Formula  Space group  Case  Theory  Remark  Electron band mass [m₀]
LaYBiSc₃O₉  Cm  -  GGA-PBEsol  doubtful  1.85
MgSn5Te6  C2/m  -  rVV10  doubtful: the gap is so narrow that the bands may be inverted  0.21
Bi₆Cu₂SiGeSe₁₄  P3  -  r2SCAN meta-GGA  -  0.40
CsCdAs (cesium cadmium arsenide)  P4/nmm  -  r2SCAN meta-GGA  -  0.24
AgGa₂AsSe₂  I4̄m2  -  r²SCAN+D4  -  0.06
HfSSe  C2/c  -  rMS-RPBEl  doubtful  0.53
GeBi2Se4  R-3m  -  TASK  -  0.20
Ca₃MgF₈ (calcium magnesium fluoride)  Pm3̄m  -  GGA-PBEsol  -  0.59
KHBr₂  P6₃/mmc  -  r2SCAN meta-GGA  -  0.44
La₂FeAlO₆ (lanthanum iron aluminum oxide)  I4/m  -  GGA-PBEsol  not the ground state; doubtful  1.93
SrIn₂I₄ (strontium indium iodide)  C2/m  -  r2SCAN meta-GGA  -  0.50
SrCuO₆I  P312  -  r²SCAN+D4  -  2.35
YLu3Sc4In2N10  C2  -  r2SCAN meta-GGA  doubtful  0.40
CaPb₂O₂Cl₂  C2/m  2D slab, 2-layer slab  HSE06 hybrid DFT  -  0.43
Ga4BNP4  Cm  -  HSE03  -  0.39
K3ScH6  C2/m  -  GGA-PBEsol  -  0.85
LiAgGa₂S₄ (lithium silver gallium sulfide)  I4̄  -  r2SCAN meta-GGA  -  0.26
Mg₂Cd₂HgSeTe₄  Cm  -  r2SCAN meta-GGA  -  0.13
BaOsF₆ (barium osmium fluoride)  R3̄  -  HSE06 hybrid DFT  doubtful  8.93
Sr₂Ag₄Te₃S  Amm2  -  GGA-PBEsol  doubtful: it relaxed to a cell whose proportions differ from the given one's by over 8%  0.11
Ag3BrI2  Imm2  -  r2SCAN meta-GGA  -  0.22
Pb₅GeSe₆  P6̄2m  -  HSE12s  doubtful: the gap is so narrow that the bands may be inverted  0.14
SiBiTe₃  R3̄  2D slab, 3-layer slab  rVV10  -  0.10
KMg₃CdP₃ (potassium magnesium cadmium phosphide)  Pmm2  -  r2SCAN meta-GGA  -  0.41